First-principles data

Crystal & Space group & Method & Bulk modulus [GPa] \\
\hline
tetragonal Rh4AsP & P4/mmm & r²SCAN & 226 \\
Ag2NiInF7 & Imma & r2SCAN+U & 77 \\